Calculated properties

(110) surface of rock salt (Fm-3m) AlN, Δμw = -1.5 eV relative to an isolated H2O molecule at 0 K, most stable of the terminations sampled
functional: r²SCAN+rVV10
remark: this method missed its lab check
surface energy: -0.11 J/m²